First-principles data

[DFT-HSE06] CdSe₄Zn₃ in I4̄2m: formation energy = -0.83 eV per atom
[DFT-r2SCAN] Sn3GeSi10 in R3m: formation energy = 0.12 eV per atom
[DFT-r2SCAN] Al₅CoRh₄ in P4/mmm (remark: doubtful: it includes the strain energy of another functional's geometry): formation energy = -1.05 eV per atom
[DFT-r2SCAN] Ir₂NiPtSi₄ in Amm2: formation energy = -0.54 eV per atom
[AM05] Al₃As₃InSb in P3m1: formation energy = -0.27 eV per atom
[DFT (LDA)] AgF₆KLi in P3̄1c (remark: doubtful: it includes the strain energy of another functional's geometry): formation energy = -1.99 eV per atom
[rev-vdW-DF2] F₂O₆PdTe₂ in P3̄: formation energy = -0.91 eV per atom
[TM] S₃Si₂ in P3̄1m (remark: doubtful: it includes the strain energy of another functional's geometry): formation energy = -0.42 eV per atom
[optB88-vdW] AsBa₂F₂Hg₂Sb in P4mm (remark: doubtful: it includes the strain energy of another functional's geometry): formation energy = -1.97 eV per atom
[MACE-MPA-0 (machine-learned potential)] ZrRu2Si3 in I4/mmm: formation energy = -0.57 eV per atom
[PET-OMat-S (machine-learned potential)] Cu₂Rh₂TiW in Imm2: formation energy = -0.03 eV per atom
[PET-OMat-S (machine-learned potential)] manganese diboride in P6/mmm: formation energy = -0.28 eV per atom [lab value: formation enthalpy = -94.2 kJ/mol (298 K)]
[DFT-HSE06] MoNbTe₈W₂ in P3m1 (remark: doubtful: it includes the strain energy of another functional's geometry): formation energy = -0.27 eV per atom
[r2SCAN+D3(BJ)-ATM] Ba₂GaNbO₆ in P4/mmm: formation energy = -2.94 eV per atom
[DFT-r2SCAN] BiFeO₆Tl₂ in R3 (remark: not the ground state): formation energy = -1.04 eV per atom
[r2SCAN+D3(BJ)] Hf2ZrS5Se in P3m1: formation energy = -1.83 eV per atom
[DFT-HSE06] LaMn₂Sn₂ in I4/mmm: formation energy = -0.49 eV per atom
[DFT (LDA)] Hf4TiMo in Amm2 (remark: doubtful: it includes the strain energy of another functional's geometry): formation energy = 0.05 eV per atom
[AM05] Au₇Mo in P6̄m2 (remark: doubtful: it includes the strain energy of another functional's geometry): formation energy = 0.21 eV per atom
[r2SCAN+rVV10] Hf₄S₈SnTe₂ in P3m1: formation energy = -1.45 eV per atom
[WC] Ag₄Ni₅ in I4/mmm (remark: doubtful: it includes the strain energy of another functional's geometry): formation energy = 0.23 eV per atom
[vdW-DF-cx] Br₆CaPbTl₂ in Fm3̄m (remark: doubtful: it includes the strain energy of another functional's geometry): formation energy = -1.43 eV per atom
[DFT-HSE06] CsF₆InSn in P312: formation energy = -2.54 eV per atom
[DFT-HSE06] GePtSiTi₂ in Immm (remark: doubtful: it includes the strain energy of another functional's geometry): formation energy = -0.87 eV per atom